We ran DFT-PBEsol on GdOCl (P4/nmm) and found that its net spin moment is 2.33 μB per atom.
When FeIr3 (P4/mmm) (+0.75% biaxial strain in the (001) plane) is calculated with vdW-DF-C09, the net spin moment is 0.00 μB per atom.
We ran r²SCAN+rVV10 on tetragonal BLaNTi (P4/nmm, #129) and found that its net spin moment is 0.38 μB per atom.
When tetragonal Co8NiRh (P4/m, #83) is calculated with HSE03, the net spin moment is 1.76 μB per atom.
When rhombohedral Cl6InNa2Rh (R3, #146) is calculated with optB88-vdW, the net spin moment is 0.20 μB per atom.
When tetragonal Cu2MnSe4Si (I-42m, #121) (lattice parameters set to Cu2CdSiSe4 values) is calculated with hybrid DFT (HSE06), the net spin moment is 0.62 μB per atom.
When rhombohedral AlCoF6 (R-3, #148) is calculated with SCAN+rVV10, the net spin moment is 0.50 μB per atom.
We ran DFT (LDA) on tetragonal Br4Cs2I2MnSr (I4/mmm, #139) and found that its net spin moment is 0.50 μB per atom.
When cubic CoMnNiZn (F-43m, #216) is calculated with LDA+SOC, the net spin moment is 1.02 μB per atom.
When cubic Na2Rh (Fm-3m, #225) (pressure: 1 GPa) is calculated with SCAN, the net spin moment is 0.33 μB per atom.
When Co2Si (Fm-3m) is calculated with DFT (r2SCAN), the net spin moment is 0.29 μB per atom.
When monoclinic P2SeVY4 (P2/m, #10) is calculated with DFT (r2SCAN), the net spin moment is 0.51 μB per atom.